Computed values

## B2 nickel monoaluminide (space group Pm-3m)
LAK results
bulk modulus B: 179 GPa
lab value: bulk modulus = 166 GPa